Calculated properties

Crystal & System & Method & Remark & Result \\
\hline
amorphous GaZnO_x (Ga/Zn = 1/1) & O atom (bonded to 2 Ga and 2 Zn; 3.41 Å from the defect) at an O vacancy holding one H (charge -1; as H on metal; the missing O was bonded to 2 Ga and 1 Zn; nearest metals Ga at 1.2 Å, Ga at 1.7 Å, Zn at 2.7 Å, Ga at 3.5 Å and Zn at 3.6 Å) & r²SCAN & such values missed their lab check; a learned potential made the glass; metals trap two of the electrons & quadrupole coupling C_Q of ¹⁷O -2.85 MHz; field-gradient asymmetry η 0.26 \\
amorphous oxide with a metal composition of In:Ga:Zn = 2:3:1 & O atom (bonded to 2 Ga and 2 Zn at 1.89 to 2.05 Å), undefected host, quenched structure no. 6 & r²SCAN & such values missed their lab check; a learned potential made the glass & quadrupole coupling C_Q of ¹⁷O -1.55 MHz; field-gradient asymmetry η 0.71 \\
amorphous In-Ga-Zn oxide (In:Ga:Zn = 1:4:1) & O atom (bonded to 1 In and 2 Ga; 2.65 Å from the defect) at interstitial H (charge -1; as H on metal; nearest metals Ga at 1.8 Å, In at 1.9 Å, Ga at 2.8 Å, Ga at 3.0 Å and Zn at 3.2 Å) & LAK on r2SCAN geometries & such values missed their lab check; a learned potential made the glass; usually not the lowest form at this charge & quadrupole coupling C_Q of ¹⁷O 5.67 MHz \\
amorphous GaZnO_x (Ga/Zn = 5/1) & O atom (bonded to 3 Ga at 1.87 to 1.94 Å), undefected host, quenched structure no. 6 & HSE06 on r2SCAN geometries & such values missed their lab check; a learned potential made the glass & quadrupole coupling C_Q of ¹⁷O 6.13 MHz \\
amorphous oxide with a metal composition of In:Ga:Zn = 3:2:1 & O atom (bonded to 1 In and 2 Ga; to 2 In and 2 Ga without the defect; 1.96 Å from the defect) at an O vacancy (charge +2; the missing O was bonded to 1 In, 2 Ga and 1 Zn; nearest metals Zn at 2.4 Å, Ga at 2.5 Å, In at 2.8 Å, Ga at 2.9 Å and Ga at 3.5 Å) & HSE06 on r2SCAN geometries & such values missed their lab check; a learned potential made the glass & quadrupole coupling C_Q of ¹⁷O 4.78 MHz \\
amorphous GaZnO_x (Ga/Zn = 1/5) & O atom (of a hydroxyl; neighbours Zn at 1.94 Å (which has 4 O), Zn at 2.02 Å (4 O), Zn at 2.12 Å (4 O); H at 0.975 Å; 0.97 Å from the defect) at an O vacancy holding two H (charge +2; as one H on metal and a hydroxyl; the missing O was bonded to 1 Ga and 3 Zn; nearest metals Ga at 1.7 Å, Zn at 2.1 Å, Zn at 2.1 Å, Zn at 2.3 Å and Zn at 3.4 Å) & r²SCAN & such values missed their lab check; a learned potential made the glass & quadrupole coupling C_Q of ¹⁷O -6.10 MHz; field-gradient asymmetry η 0.44 \\
amorphous In-Ga oxide (In:Ga = 1:1) & O atom (bonded to 3 In and 1 Ga at 1.88 to 2.28 Å), defect-free, quenched sample 5 & HSE06 on r2SCAN geometries & such values missed their lab check; a learned potential made the glass; the sign means little, as η is near 1 & quadrupole coupling C_Q of ¹⁷O 3.00 MHz \\
amorphous InZnO_x (In/Zn = 5/1) & O atom (bonded to 3 In; 3.46 Å from the defect) at an O vacancy (charge +2; the missing O was bonded to 3 In; nearest metals In at 2.3 Å, In at 2.5 Å, In at 3.2 Å, In at 3.6 Å and In at 3.7 Å) & HSE06 on r2SCAN geometries & such values missed their lab check; a learned potential made the glass; includes a lasting rearrangement of the glass & quadrupole coupling C_Q of ¹⁷O -4.33 MHz \\